Computed values

[r²SCAN+rVV10] otherwise clean Si(111)-2×2 with adatoms, reaction F* + H* → HF(g) (recombinative desorption) at an adatom and the nearest rest atom (Si-F and Si-H), 1.54 nm² cell: R(F-H) in the transition-state geometry, new bond = 1.13 Å, TS bond length of the Si–H bond that is cleaved = 1.89 Å, TS bond length of the Si–F bond that is cleaved = 2.12 Å, lower bound on ν‡ (imaginary mode, absolute value) = 591 1/cm